Sr3YMg4 [P4/mmm] was studied in r²SCAN, where its formation energy equals -0.05 eV atom⁻¹.
Within r²SCAN, MnFe2B4 [Immm] is found to have a logarithmic derivative of the magnetic moment with respect to volume of 1.42 and an inverse volume compressibility of 230 GPa.
Within r²SCAN, PtCu2Zn4 [I4/mmm] is found to have a real part of the dielectric function at 633 nm of -14 and an ε2 at 633 nm of 20.
Within r²SCAN, MgCu8Zn2 [Immm] is found to have a R at λ = 450 nm of 60 %, a R at λ = 550 nm of 82 %, a R at λ = 633 nm of 89 % and a R at λ = 650 nm of 90 %.
(N2)(AsF5) [P1] was studied in r²SCAN+rVV10, where its energy separation between the two highest valence bands equals 0.02 eV.
Within HSE06, C7H8ClNO2 [P21/c] is found to have a calculated direct gap Eg^dir of 4.54 eV and a calculated Eg^SOC of 4.47 eV.
Ba3Al2Te6 [C2/c] was studied in HSE06, where its calculated direct gap Eg^dir equals 2.49 eV, its calculated Eg^SOC equals 2.31 eV and its calculated lowest direct bandgap including spin-orbit interaction equals 2.31 eV.
Ca2AgCoF8 [Cmmm] was studied in r²SCAN, where its Weiss constant θ equals 61 K.
Mg2In2Bi3 [P-1] was studied in r²SCAN+rVV10, where its second-order elastic constant C11 equals 59.3 GPa, its second-order elastic constant C12 equals 29.4 GPa, its second-order elastic constant C13 equals 32.8 GPa, its second-order elastic constant C22 equals 60.1 GPa, its second-order elastic constant C23 equals 36.2 GPa and its second-order elastic constant C33 equals 51.0 GPa.
RbPbLaBr6 [P-31c] was studied in r²SCAN+rVV10, where its La–Br nearest-neighbor distance equals 2.95 Å, its Pb–Br nearest-neighbor distance equals 3.02 Å and its Rb–Br nearest-neighbor distance equals 3.39 Å.
YMnSi2 [P21/m] was studied in r²SCAN, where its Y 4d PDOS per atom integrated over occupied states equals 2.3, its yttrium 4d band centre (filled states only, Fermi level at zero) equals -2.67 eV, its Mn 3d PDOS per atom integrated over occupied states equals 5.9, its manganese 3d band centre (filled states only, Fermi level at zero) equals -2.39 eV, its Si 3p PDOS per atom integrated over occupied states equals 3.0 and its silicon 3p band centre (filled states only, Fermi level at zero) equals -3.77 eV.
Within r²SCAN, Ag2HgSiSe2S2 [C2] is found to have a second-order elastic constant C46 of 0.8 GPa.
La6SbAs3Se2 [C2/m] was studied in r²SCAN+rVV10, where its plasma frequency ωp equals 3.39 eV, its Fermi velocity vF (rms) equals 6.53 ×10⁵ m/s, its λ × ρ0 equals 28.6 ×10⁻¹⁶ Ω m², its lowest plasma frequency ωp equals 3.06 eV, its plasma frequency along the direction where it is highest equals 3.54 eV and its resistivity–mean free path product along the best axis equals 26.4 ×10⁻¹⁶ Ω m².
Within r²SCAN, Ta2Ga3Al3 [P-4m2] is found to have an absorption cross section per particle volume (C_abs/V) for a small sphere immersed in water, 400 to 700 nm of 5.4 μm²/μm³ and an absorption cross section per particle volume (C_abs/V) for a small sphere immersed in water, 700 to 1350 nm of 1.9 μm²/μm³.
Rb2MoO3(SeO3) [Pnma] was studied in r²SCAN, where its O 2p PDOS per atom integrated over occupied states equals 4.8 and its occupied O 2p band centre relative to the VBM equals -2.03 eV.
Ag2CdSnSe4 [I-42m] was studied in r²SCAN+rVV10, where its Pugh's ratio B/G equals 4.68, its vl equals 3.44 km s⁻¹, its shear sound velocity equals 1.40 km s⁻¹, its average acoustic velocity equals 1.59 km s⁻¹, its θ_Debye equals 156 K and its glass limit of κ_lat equals 0.38 W m⁻¹ K⁻¹.